Simulation summary

crystal & symmetry & case & method & remark & result \\
\hline
RuLaSrBaO$_6$ & F-43m & - & PBEsol+SOC & not the ground state & largest on-site spin moment 1.927 μB; largest magnitude of the atomic orbital moment μ$_L$ 0.031 μB \\
NiY$_2$O$_4$ & I4/mmm & at the lattice parameters of La$_2$NiO$_4$ & HISS & - & largest on-site spin moment 1.695 μB \\
CoBaO$_2$ & Cmme & (010) biaxial strain, ε = +0.75% & r2SCAN & - & largest on-site spin moment 2.498 μB \\
Zr2TiVS8 & P-3m1 & at 4 GPa & r2SCAN+D3(BJ) & - & largest on-site spin moment 1.284 μB \\
MoAsF6 & R-3 & - & HSE06 & - & largest on-site spin moment 2.625 μB; median energy of optical transitions 10.08 eV \\
CoNb2O6 & P42/mnm & - & TASK & - & largest on-site spin moment 2.743 μB \\
RhLa$_2$CaO$_6$ & R-3 & - & HSE12 & - & largest on-site spin moment 0.775 μB \\
Cr2Se2ClI & Pmm2 & +2% biaxial strain in the (001) plane & rev-vdW-DF2 & - & largest on-site spin moment 3.016 μB; energy relative to the unstrained structure 6.555 meV atom⁻¹; avg. in-plane stress (+ = tension) 2.175 GPa \\
TaCr$_3$Ag$_2$S$_8$ & R-3m & magnetic configuration: parallel & PBEsol+SOC & - & largest on-site spin moment 2.804 μB; largest magnitude of the atomic orbital moment μ$_L$ 0.029 μB \\
In$_3$MnSr & Pm-3m & +2% uniaxial deformation along [001] & PBEsol & - & largest on-site spin moment 2.396 μB; energy relative to the unstrained structure 4.173 meV atom⁻¹; uniaxial tensile stress (negative in compression) 2.631 GPa \\
FePdOTe & Pmmn & magnetic configuration: parallel & HSE06 & - & largest on-site spin moment 3.824 μB \\
CrCdTlBr$_6$ & P312 & - & r2SCAN+SOC & - & largest on-site spin moment 3.016 μB; largest magnitude of the atomic orbital moment μ$_L$ 0.012 μB \\